First-principles data

According to optB88-vdW//rev-vdW-DF2, HCOO on Ru(10-15) with 0.6 p-cymene nm⁻² preadsorbed (1.69 nm² cell, cymene: p-cymene) (remark: the same calculation in rev-vdW-DF2 missed its lab check on clean surfaces; the search may have missed a lower arrangement of the layer; the clean surface's cell may differ in width) has a change in adsorption energy relative to the clean surface (positive = weaker binding) of -0.09 eV.